Simulation summary

When YSbSe3 [P21/m] is calculated with r2SCAN+SOC (remark: The undoped crystal's own electrons and holes change the coefficient by 10 μV/K or more up to 10¹⁸ per cm³ at 900 K, and the second set's often at heavier doping and lower temperature too. Those values hang on the gap, and on giving electrons and holes the same relaxation time. r2SCAN usually makes a gap too narrow. HSE06 gives these bands a gap of 1.27 eV), the 600 K thermoelectric power (TEP) without doping is -150 μV K⁻¹ and the 900 K thermoelectric power (TEP) without doping is -142 μV K⁻¹.
We ran r2SCAN on NASICON-type TlTi$_2$P$_3$O$_{12}$ and found that its root-mean-square displacement of Tl along one axis at 298 K is 0.162 Å, its root-mean-square displacement of Ti along one axis at 298 K is 0.065 Å, its root-mean-square displacement of P along one axis at 298 K is 0.066 Å and its root-mean-square displacement of O along one axis at 298 K is 0.104 Å.
We ran r2SCAN+U on Nb$_2$NiO$_6$ [P321, #150] (calculated at 600 K) and found that its lattice thermal conductivity is 2.7 W/m·K, its lattice contribution to thermal conductivity in the isotopically pure limit is 2.7 W/m·K, its lattice thermal conductivity including grain-boundary scattering (100 nm grains) is 2.4 W/m·K, its lattice thermal diffusivity is 0.77 mm²/s, its volumetric heat capacity at constant volume is 3.47 MJ/(m³ K) and its heat-capacity-weighted relative anharmonic linewidth (% of phonon frequency) is 6.7.
We ran r2SCAN on Al$_5$Rh$_2$ [P6$_3$/mmc, #194] (calculated at 600 K) (remark: metallic, and in good metals electrons carry most of the heat; by r2SCAN, their part is 32 W/(m K) at 300 K; the lattice part leaves out scattering by electrons, so may be too high) and found that its lattice thermal conductivity is 2.6 W/m·K, its lattice contribution to thermal conductivity in the isotopically pure limit is 2.6 W/m·K, its lattice thermal conductivity including grain-boundary scattering (100 nm grains) is 2.1 W/m·K, its lattice thermal diffusivity is 1.0 mm²/s, its volumetric heat capacity at constant volume is 2.65 MJ/(m³ K) and its heat-capacity-weighted relative anharmonic linewidth (% of phonon frequency) is 3.1.
We ran HSE06 on CdHgS$_2$ [Pna2$_1$, #33] and found that its optical dielectric constant is 6.22, its refractive index (RI) is 2.49, its optical anisotropy Δn is 0.014, its R (below E$_g$) is 0.183 and its electronic polarizability α$_e$ is 15.4 Å³ per formula unit.
When SnB2O3F2 [P31m] is calculated with r2SCAN, the ν of the strongest IR band is 891 cm⁻¹, the intensity of the strongest IR band is 2401 km/mol, the total IR intensity is 6807 km/mol and the highest infrared-active longitudinal optical mode frequency is 1203 cm⁻¹.
We ran r2SCAN+rVV10 and r2SCAN on In$_3$ZnAsTe$_4$ [P1, #1] (remark: signs depend on the cell's orientation) and found that its e21 coefficient is -0.03 C m⁻², its e22 coefficient is -0.03 C m⁻², its e23 coefficient is -0.04 C m⁻², its e24 coefficient is 0.00 C m⁻², its e25 coefficient is 0.07 C m⁻² and its e26 coefficient is -0.08 C m⁻².
When CsPO$_2$N$_2$H$_4$ [P4$_3$2$_1$2, #96] is calculated with r2SCAN (remark: without LO-TO splitting), the highest phonon wavenumber at q = 0 (without LO–TO splitting) is 3473 cm⁻¹.
When Bi$_2$Ba$_2$S$_5$ [C2/m, #12] is calculated with r2SCAN+rVV10 (remark: without LO-TO splitting), the highest phonon wavenumber at q = 0 (without LO–TO splitting) is 274 cm⁻¹.
When MnPO$_4$·H$_2$O [C2/c, #15] is calculated with r2SCAN+U and HSE06, the highest infrared-active longitudinal optical mode frequency is 3382 cm⁻¹.
When CrYS$_3$ [Pnma, #62] is calculated with HSE06, the optical dielectric constant is 8.48, the refractive index (RI) is 2.91, the optical anisotropy Δn is 0.123, the R (below E$_g$) is 0.239 and the electronic polarizability α$_e$ is 16.2 Å³ per formula unit.
When hole-type charge carriers in AlInSb$_2$ [R3m, #160] is calculated with r2SCAN+SOC (remark: The undoped crystal's own electrons and holes change the coefficient by 10 μV/K or more up to 10¹⁸ per cm³ at 900 K, and the second set's often at heavier doping and lower temperature too. Those values hang on the gap, and on giving electrons and holes the same relaxation time. r2SCAN usually makes a gap too narrow. HSE06 gives these bands a gap of 0.91 eV), the highest power factor normalised by the relaxation time at room temperature is 4.3 ×10¹⁰ W/(m K² s), the highest power factor normalised by the relaxation time at 600 K is 15 ×10¹⁰ W/(m K² s) and the highest power factor normalised by the relaxation time at 900 K is 28 ×10¹⁰ W/(m K² s).
When Fe$_6$MgGe$_6$ [P6/mmm, #191] is calculated with r2SCAN, the first moment of the normalized magnesium partial phonon density of states is 193 cm⁻¹, the first moment of the normalized iron partial phonon density of states is 213 cm⁻¹ and the first moment of the normalized germanium partial phonon density of states is 165 cm⁻¹.
When WOF4 [I4] is calculated with r2SCAN+rVV10, the high-frequency edge of the phonon DOS is 1071 cm⁻¹, the frequency of the uppermost LO branch as q → 0 is 1031 cm⁻¹, the ⟨ω$_{ph}$⟩ is 350 cm⁻¹, the first-moment Debye temperature is 672 K, the largest phonon DOS gap is 278 cm⁻¹ and the ZPE is 65.1 meV per atom.
We ran r2SCAN+rVV10 and r2SCAN on HfS$_2$ [R$\bar{3}$m, #166] and found that its frequency of the most intense Raman mode is 335 cm⁻¹, its area fraction of the most intense Raman line in per cent is 71, its Raman efficiency (strongest line) is 1900 ×10⁻⁹ per cm per sr, its Raman scattering efficiency integrated over the whole spectrum is 2600 ×10⁻⁹ per cm per sr and its average electronic contribution to the dielectric constant is 7.36. When HfS2 (CdI2 type, P-3m1) is measured, the electronic permittivity is 6.2 (in the basal plane, 298 K, infrared reflectance).
When holes in MgGa2SnAs4 [I-42m] is calculated with HSE06+SOC, the max. power factor/τ (Seebeck magnitude ≥ 100 μV/K, T = 300 K) is 6.4 ×10¹⁰ W/(m K² s) and the max. power factor/τ (Seebeck magnitude ≥ 100 μV/K, T = 600 K) is 27 ×10¹⁰ W/(m K² s).